DFT results

Rb3CrO7C2 (P2/m); r2SCAN+U; formation enthalpy -1.92 eV/atom
CoFe2TiO6 (R3); r2SCAN+U; formation enthalpy -2.07 eV/atom
MnRb2Cl6 (Fm-3m); r2SCAN+rVV10; formation enthalpy -1.82 eV/atom
ZnCs2SiS4 (Imm2); r2SCAN+rVV10; formation enthalpy -1.26 eV/atom
Co10YCa (P6/mmm); r²SCAN; formation enthalpy 0.00 eV/atom
Re2ZnO8 (P-3m1); optB86b-vdW; formation enthalpy -1.69 eV/atom
FeAgK2F6 (Fm-3m); r²SCAN; formation enthalpy -2.54 eV/atom
L21 InAu2Th; GGA-PBEsol; formation enthalpy -0.64 eV/atom
VO2H (P-1); r2SCAN+U+rVV10; formation enthalpy -1.98 eV/atom
TiAgTe2 (P-3m1); optB86b-vdW; formation enthalpy -0.38 eV/atom
As8S9Cl2 (P1); r2SCAN+rVV10; formation enthalpy -0.15 eV/atom
PbI2 (P1); GGA-PBE; formation enthalpy -0.60 eV/atom [observed: PbI2 (trigonal, P-3m1): formation enthalpy -175.5 kJ/mol (298 K)]
Mn5As2Se2 (Pccm); r²SCAN; formation enthalpy -0.64 eV/atom
SnLaLiP2 (P21/m); r²SCAN; formation enthalpy -0.93 eV/atom
InPb2CsSe6 (P1); HSEsol; formation enthalpy -0.50 eV/atom
KBe2BO3F2 (R-3c); r2SCAN+rVV10; formation enthalpy -3.07 eV/atom